Computed values

With r2SCAN, we obtain for Ge2Sb2Te5 (P1) (P1 configuration, 56% heteroatomic pairs) (remark: doubtful: it includes the strain energy of another functional's geometry) an energy relative to the ordered Cm structure of 0.216 meV atom⁻¹.

Calculations on GeTiCSn (Pmm2) (on the lattice of GeSiCSn) with PBEsol yield a mean NN distance of 2.146 Å and a Ti-site bond length averaged over the 2 nearest neighbours of 1.952 Å.

Calculations on barium niobium tin oxide (Ba3Nb2SnO9) (Cmmm) with SevenNet-l3i5 (machine-learned potential) (remark: without LO-TO splitting) yield a highest phonon wavenumber at q = 0 (without LO–TO splitting) of 572 cm-1.

With rev-vdW-DF2, we obtain for lead tin sulfide (PbSnS3) (R3m) (ε_biax = +2.4% in the (0001) plane, all other strains zero) an electronic density of states near the Fermi level (within about 0.2 eV) of 0.194 states/eV per atom and a ⟨σ_∥⟩ (tension positive) of 2.397 GPa.